DFT results

DFT-PBEsol run on CrB-type NbB, uniaxial ε_[100] = +2%, ε⊥ = 0 finished: density of states N(E) averaged over approximately EF ± 0.2 eV = 0.242 states/eV per atom, Fermi velocity averaged over the Fermi surface = 5.785 10⁵ m/s, E_strained − E_unstrained = 6.649 meV per atom, σ_uniaxial (tensile > 0) = 9.463 GPa
DFT-r2SCAN run on ordered In0.8Ga0.2As (space group R-3m) (remark: doubtful) finished: density of states N(E) averaged over approximately EF ± 0.2 eV = 0.488 states/eV per atom
AM05 run on hexagonal HfB2, uniaxial ε_[0001] = +3%, ε⊥ = 0 finished: density of states N(E) averaged over approximately EF ± 0.2 eV = 0.102 states/eV per atom, E_strained − E_unstrained = 12.99 meV per atom, σ_uniaxial (tensile > 0) = 13.95 GPa
DFT-r2SCAN run on Ta2Ru4NiPt (space group P4/mmm), on the lattice of Ta2Ru4CoNi finished: density of states N(E) averaged over approximately EF ± 0.2 eV = 0.729 states/eV per atom
vdW-DF-cx run on Fe5IrSi2 (space group P-4m2) finished: density of states N(E) averaged over approximately EF ± 0.2 eV = 0.573 states/eV per atom, spin polarisation near the Fermi level = -1.96 %, highest spin moment of any atom = 2.554 μ_B
DFT-r2SCAN run on Zr2Te (space group P6_3/mmc) finished: density of states N(E) averaged over approximately EF ± 0.2 eV = 0.439 states/eV per atom, isotropic shear modulus μ (Hill approximation) = 54.71 GPa, Hill-averaged Young's modulus = 138.0 GPa, elastic modulus C11 = 139.5 GPa, elastic modulus C12 = 56.79 GPa, elastic modulus C13 = 70.22 GPa
MS-B86bl run on Ga4N2AsSb (space group P-4m2) finished: density of states N(E) averaged over approximately EF ± 0.2 eV = 0.254 states/eV per atom
DFT (LDA) run on Fe3Ge2 (space group R-3m), magnetic moments in a 120° arrangement finished: density of states N(E) averaged over approximately EF ± 0.2 eV = 1.484 states/eV per atom, highest spin moment of any atom = 0.957 μ_B, energy relative to the FM-initialized state = 142.5 meV per Fe atom
r2SCAN+SOC run on PdCu2Zn2 (space group R-3m) finished: density of states N(E) averaged over approximately EF ± 0.2 eV = 0.231 states/eV per atom
mBEEF run on ZrNbSi2Bi2 (space group P4mm), ε_[001] = -1.2%, uniaxial (remark: doubtful) finished: density of states N(E) averaged over approximately EF ± 0.2 eV = 0.305 states/eV per atom
DFT (LDA) run on ZrSe3, nanosheet finished: density of states N(E) averaged over approximately EF ± 0.2 eV = 0.154 states/eV per atom
HSE06+D3(BJ) run on ReSSe (space group P3m1) finished: density of states N(E) averaged over approximately EF ± 0.2 eV = 0.403 states/eV per atom
r2SCAN+rVV10 run on LaYP2 (space group R-3m) finished: density of states N(E) averaged over approximately EF ± 0.2 eV = 0.059 states/eV per atom
DFT-r2SCAN run on RuSe2 (space group P63/mmc) finished: density of states N(E) averaged over approximately EF ± 0.2 eV = 0.845 states/eV per atom
DFT-PBEsol run on V6NiGa (space group Pm-3) finished: density of states N(E) averaged over approximately EF ± 0.2 eV = 1.639 states/eV per atom, spin polarisation near the Fermi level = 7.02 %, highest spin moment of any atom = 0.139 μ_B
v2-sregTM run on ZrSi2-type HfGe2 finished: density of states N(E) averaged over approximately EF ± 0.2 eV = 0.282 states/eV per atom
HSEsol run on BaHfP2 (space group P4/nmm) finished: density of states N(E) averaged over approximately EF ± 0.2 eV = 0.058 states/eV per atom
DFT (LDA) run on V3Cr2 (space group R-3m) finished: density of states N(E) averaged over approximately EF ± 0.2 eV = 0.876 states/eV per atom
HSEsol run on Zr2IrRu3 (space group R-3m), (0001)-plane biaxial strain: +1.5% (remark: doubtful: the average over energy may be far from the value at the Fermi level itself, and can even change the other way) finished: density of states N(E) averaged over approximately EF ± 0.2 eV = 0.665 states/eV per atom
SCAN run on BaAl4 (space group I4/mmm), (001)-plane biaxial strain: +0.75% finished: density of states N(E) averaged over approximately EF ± 0.2 eV = 0.265 states/eV per atom, E_strained − E_unstrained = 0.706 meV per atom, average in-plane stress (tensile positive) = 0.730 GPa
MS-PBEl run on MoCr3Al2C2 (space group P3m1) finished: density of states N(E) averaged over approximately EF ± 0.2 eV = 0.625 states/eV per atom
DFT (LDA) run on Hf2VS6 (space group R-3) finished: density of states N(E) averaged over approximately EF ± 0.2 eV = 0.498 states/eV per atom, spin polarisation near the Fermi level = 93.47 %, highest spin moment of any atom = 0.951 μ_B
DFT-r2SCAN run on Mo2Rh3 (space group I4/mmm) finished: density of states N(E) averaged over approximately EF ± 0.2 eV = 1.097 states/eV per atom
DFT-r2SCAN run on Hf4VCrN4 (space group Cm) finished: density of states N(E) averaged over approximately EF ± 0.2 eV = 0.393 states/eV per atom